formula; symmetry; case; method; calculated electronic band gap [eV]; expt.
hcp Re; P63/mmc; at 5 GPa; r²SCAN; 0.00; Re (P63/mmc) at ambient pressure: band gap = 0 eV (a metal, no gap)
TiSiC₂; P6₃mc, hexagonal; -; PBEsol; 0.98; -